Simulation summary

Calculations on cadmium gallate spinel (+0.5% equibiaxial strain in (001)) with GGA-PBEsol yield an E(ε) − E(0) of 0.151 meV/atom and a mean biaxial stress (tension positive) of 0.617 GPa.